DFT results

1. tetragonal Nb3 Si2 (space group P4/mbm, No. 127), r2SCAN-optimized geometry: r²SCAN with spin–orbit coupling + Boltzmann transport with a constant mean free path (remark: not checked against measurements) transverse Lorentz-force magnetoresistance Δρ/ρ (mean over three axes, B × MFP = 100 T nm) 2.5 %, transverse Lorentz-force magnetoresistance Δρ/ρ (mean over three axes, B × MFP = 1000 T nm) 49 %, three-axis-averaged longitudinal orbital magnetoresistance at Bλ = 100 T·nm 0.70 %, three-axis-averaged longitudinal orbital magnetoresistance at Bλ = 1000 T·nm 9.2 %